Simulation summary

According to rigid-ion Morse (force field), BaSr3Zr4O12 in Pm (remark: doubtful) has an atomic volume of 14.3 A^3/atom.